Simulation summary

We ran r2SCAN on an O atom (bonded to 2 In, 1 Ga and 1 Zn; 3.26 Å from the defect) at an O vacancy (charge 0; the missing O was bonded to 3 In and 1 Ga; nearest metals In at 1.9 Å, In at 2.0 Å, In at 2.5 Å, Ga at 2.5 Å and Ga at 2.9 Å) in amorphous InGaZnO4 (remark: not checked against measurements; a learned potential made the glass; with the core hole its sign may differ) and found that its initial-state contribution to the O 1s binding energy shift from the average over O atoms in the defect-free film is 0.20 eV and its O 1s binding energy shift in the initial-state approximation, relative to the same atom without the defect is -0.03 eV.